Calculated properties

Within r2SCAN+rVV10, a (111)-oriented orthorhombic Ti2AlSi3 surface (space group Amm2, no. 38) is found to have a surface energy of 2.06 J/m2. a (0001)-oriented rhombohedral ordered Ga0.5Al0.5O surface (space group R-3m, no. 166) was studied in DFT (r2SCAN), where its surface energy equals 0.85 J/m2. Within DFT (r2SCAN), the (20-21) surface of CTAS (CTAS) is found to have a surface energy of 1.40 J/m2. a (011)-oriented monoclinic LaAgSe2 surface (space group P21/c, no. 14) was studied in DFT (r2SCAN), where its surface energy equals 0.52 J/m2.